DFT results

Formula; Symmetry; Functional; Remark; Energy of mixing ΔE_mix (reference states: Sr₂TiRuO₆ and Sr₂TiMoO₆, both in space group P4/mmm) [meV atom⁻¹]
Sr₄Ti₂MoRuO₁₂; I4/mmm, #139; OFR2; doubtful: it includes the strain energy of another functional's geometry; -44.46